r2SCAN gives a Ga atom (neighbours O at 1.82, 1.87 and 1.89 Å; H at 1.58 Å; nearest metal Zn at 3.20 Å; 1.58 Å from the defect) at an O vacancy with one H 3.4 Å away (charge -1; as H on metal; the missing O was bonded to 1 In, 1 Ga and 2 Zn; the metals nearest to the vacant site are In at 1.4 Å, In at 2.1 Å, In at 2.1 Å, Zn at 3.0 Å and Ga at 3.4 Å) in amorphous indium gallium zinc oxide with an atomic ratio of In:Ga:Zn = 4:2:3 (remark: such values missed their lab check; a learned potential made the glass; metals trap two of the electrons, and in HSE06 such forms are almost never as stable as charge +1) a NQCC C_Q for Ga-71 of 17.4 MHz and a η (EFG) of 0.66.
HSE06 on r2SCAN geometries gives a Ga atom (bonded to 4 O; 2.29 Å from the defect) at an O vacancy (charge +2; the missing O was bonded to 3 Ga; nearest metals Ga at 2.1 Å, Ga at 2.3 Å, Ga at 2.7 Å, Ga at 2.7 Å and Ga at 3.8 Å) in amorphous In-Ga oxide (In:Ga = 1:5) (remark: such values missed their lab check; a learned potential made the glass; the sign means little, as η is near 1) a NQCC C_Q for Ga-71 of 27.2 MHz.